{"compound": "CoMn4O5", "space_group": "P41", "system": "temperature: 300", "method": "Boltzmann equation in PET-OMat, on a structure that the potential relaxed and DFT didn't", "share of the heat-carrying phonons' scattering that is by four-phonon collisions at 300 K by the Boltzmann equation in a learned potential [%]": 7.6, "free path beyond which half of the heat is carried at 300 K by the Boltzmann equation in a learned potential [nm]": 76.7, "lattice thermal conductivity along a at 300 K by the Boltzmann equation in a learned potential [W/(m K)]": 10.00, "lattice thermal conductivity along b at 300 K by the Boltzmann equation in a learned potential [W/(m K)]": 10.00, "lattice thermal conductivity along c at 300 K by the Boltzmann equation in a learned potential [W/(m K)]": 11.29}
{"compound": "Mg2VO3", "space_group": "P-3m1", "system": "temperature: 300", "method": "Boltzmann equation in PET-OMat, on a structure that the potential relaxed and DFT didn't", "share of the heat-carrying phonons' scattering that is by four-phonon collisions at 300 K by the Boltzmann equation in a learned potential [%]": 9.4, "free path beyond which half of the heat is carried at 300 K by the Boltzmann equation in a learned potential [nm]": 18.0, "lattice thermal conductivity along a at 300 K by the Boltzmann equation in a learned potential [W/(m K)]": 21.36, "lattice thermal conductivity along b at 300 K by the Boltzmann equation in a learned potential [W/(m K)]": 21.36, "lattice thermal conductivity along c at 300 K by the Boltzmann equation in a learned potential [W/(m K)]": 15.25}
{"compound": "TaV3P4O20", "space_group": "P2/c, #13", "system": "temperature: 300", "method": "Boltzmann equation in PET-MAD, on a structure that the potential relaxed and DFT didn't", "share of the heat-carrying phonons' scattering that is by four-phonon collisions at 300 K by the Boltzmann equation in a learned potential [%]": 4.8, "free path beyond which half of the heat is carried at 300 K by the Boltzmann equation in a learned potential [nm]": 50.7, "lattice thermal conductivity along a at 300 K by the Boltzmann equation in a learned potential [W/(m K)]": 7.89, "lattice thermal conductivity along b at 300 K by the Boltzmann equation in a learned potential [W/(m K)]": 2.88, "lattice thermal conductivity along c at 300 K by the Boltzmann equation in a learned potential [W/(m K)]": 7.69}
{"compound": "Mg6SeS5", "space_group": "C2/m, #12", "system": "temperature: 300", "method": "Boltzmann equation in PET-MAD, on a structure that the potential relaxed and DFT didn't", "share of the heat-carrying phonons' scattering that is by four-phonon collisions at 300 K by the Boltzmann equation in a learned potential [%]": 11.2, "free path beyond which half of the heat is carried at 300 K by the Boltzmann equation in a learned potential [nm]": 25.0, "lattice thermal conductivity along a at 300 K by the Boltzmann equation in a learned potential [W/(m K)]": 6.11, "lattice thermal conductivity along b at 300 K by the Boltzmann equation in a learned potential [W/(m K)]": 4.79, "lattice thermal conductivity along c at 300 K by the Boltzmann equation in a learned potential [W/(m K)]": 6.26}
{"compound": "Cs2InGaO4", "space_group": "Pbca", "system": "temperature: 300", "method": "Boltzmann equation in PET-MAD, on a structure that the potential relaxed and DFT didn't", "share of the heat-carrying phonons' scattering that is by four-phonon collisions at 300 K by the Boltzmann equation in a learned potential [%]": 29.1, "free path beyond which half of the heat is carried at 300 K by the Boltzmann equation in a learned potential [nm]": 5.5, "lattice thermal conductivity along a at 300 K by the Boltzmann equation in a learned potential [W/(m K)]": 0.86, "lattice thermal conductivity along b at 300 K by the Boltzmann equation in a learned potential [W/(m K)]": 0.70, "lattice thermal conductivity along c at 300 K by the Boltzmann equation in a learned potential [W/(m K)]": 0.84}
{"compound": "Lu5Y5Ni8Au2Sn2Bi6Sb2", "space_group": "I-4", "system": "temperature: 300", "method": "Boltzmann equation in PET-MAD, on a structure that the potential relaxed and DFT didn't", "share of the heat-carrying phonons' scattering that is by four-phonon collisions at 300 K by the Boltzmann equation in a learned potential [%]": 3.0, "free path beyond which half of the heat is carried at 300 K by the Boltzmann equation in a learned potential [nm]": 62.3, "lattice thermal conductivity along a at 300 K by the Boltzmann equation in a learned potential [W/(m K)]": 1.73, "lattice thermal conductivity along b at 300 K by the Boltzmann equation in a learned potential [W/(m K)]": 1.73, "lattice thermal conductivity along c at 300 K by the Boltzmann equation in a learned potential [W/(m K)]": 1.95}
{"compound": "gallium aluminum nitride (Ga2AlN3)", "space_group": "P3m1, #156", "system": "temperature: 300", "method": "Boltzmann equation in PET-MAD, on a structure that the potential relaxed and DFT didn't", "share of the heat-carrying phonons' scattering that is by four-phonon collisions at 300 K by the Boltzmann equation in a learned potential [%]": 3.2, "free path beyond which half of the heat is carried at 300 K by the Boltzmann equation in a learned potential [nm]": 191.9, "lattice thermal conductivity along a at 300 K by the Boltzmann equation in a learned potential [W/(m K)]": 141.31, "lattice thermal conductivity along b at 300 K by the Boltzmann equation in a learned potential [W/(m K)]": 141.31, "lattice thermal conductivity along c at 300 K by the Boltzmann equation in a learned potential [W/(m K)]": 80.70}
{"compound": "Be3Ga2Ge3N8", "space_group": "P-4, #81", "system": "temperature: 300", "method": "Boltzmann equation in PET-MAD, on a structure that the potential relaxed and DFT didn't", "share of the heat-carrying phonons' scattering that is by four-phonon collisions at 300 K by the Boltzmann equation in a learned potential [%]": 1.3, "free path beyond which half of the heat is carried at 300 K by the Boltzmann equation in a learned potential [nm]": 196.9, "lattice thermal conductivity along a at 300 K by the Boltzmann equation in a learned potential [W/(m K)]": 58.21, "lattice thermal conductivity along b at 300 K by the Boltzmann equation in a learned potential [W/(m K)]": 58.21, "lattice thermal conductivity along c at 300 K by the Boltzmann equation in a learned potential [W/(m K)]": 59.45}
{"compound": "HfTa8Pt8AuGa9", "space_group": "P31m, #157", "system": "temperature: 300", "method": "Boltzmann equation in PET-MAD, on a structure that the potential relaxed and DFT didn't", "share of the heat-carrying phonons' scattering that is by four-phonon collisions at 300 K by the Boltzmann equation in a learned potential [%]": 3.9, "free path beyond which half of the heat is carried at 300 K by the Boltzmann equation in a learned potential [nm]": 177.9, "lattice thermal conductivity along a at 300 K by the Boltzmann equation in a learned potential [W/(m K)]": 13.20, "lattice thermal conductivity along b at 300 K by the Boltzmann equation in a learned potential [W/(m K)]": 13.20, "lattice thermal conductivity along c at 300 K by the Boltzmann equation in a learned potential [W/(m K)]": 13.49}
{"compound": "lithium zirconium tungsten nitride (Li4ZrW4N8)", "space_group": "P-31m, #162", "system": "temperature: 300", "method": "Boltzmann equation in PET-MAD, on a structure that the potential relaxed and DFT didn't", "share of the heat-carrying phonons' scattering that is by four-phonon collisions at 300 K by the Boltzmann equation in a learned potential [%]": 8.2, "free path beyond which half of the heat is carried at 300 K by the Boltzmann equation in a learned potential [nm]": 81.1, "lattice thermal conductivity along a at 300 K by the Boltzmann equation in a learned potential [W/(m K)]": 35.90, "lattice thermal conductivity along b at 300 K by the Boltzmann equation in a learned potential [W/(m K)]": 35.90, "lattice thermal conductivity along c at 300 K by the Boltzmann equation in a learned potential [W/(m K)]": 6.48}
{"compound": "copper iron gold oxide (CuFe7Au6O14)", "space_group": "R-3, #148", "system": "temperature: 300, grain: 50", "method": "Boltzmann equation in PET-OMat, on a structure that the potential relaxed and DFT didn't", "share of the heat-carrying phonons' scattering that is by four-phonon collisions at 300 K by the Boltzmann equation in a learned potential [%]": 10.1, "free path beyond which half of the heat is carried at 300 K by the Boltzmann equation in a learned potential [nm]": 123.8, "lattice thermal conductivity along a at 300 K by the Boltzmann equation in a learned potential [W/(m K)]": 12.14, "lattice thermal conductivity along b at 300 K by the Boltzmann equation in a learned potential [W/(m K)]": 12.14, "lattice thermal conductivity along c at 300 K by the Boltzmann equation in a learned potential [W/(m K)]": 23.15, "mean lattice thermal conductivity in grains of 50 nm at 300 K by the Boltzmann equation in a learned potential [W/(m K)]": 6.43}
{"compound": "copper tantalum oxide (Cu2Ta4O11)", "space_group": "C2/c, #15", "system": "temperature: 300", "method": "Boltzmann equation in PET-MAD, on a structure that the potential relaxed and DFT didn't", "share of the heat-carrying phonons' scattering that is by four-phonon collisions at 300 K by the Boltzmann equation in a learned potential [%]": 9.3, "free path beyond which half of the heat is carried at 300 K by the Boltzmann equation in a learned potential [nm]": 2.3, "lattice thermal conductivity along a at 300 K by the Boltzmann equation in a learned potential [W/(m K)]": 1.42, "lattice thermal conductivity along b at 300 K by the Boltzmann equation in a learned potential [W/(m K)]": 1.48, "lattice thermal conductivity along c at 300 K by the Boltzmann equation in a learned potential [W/(m K)]": 1.96}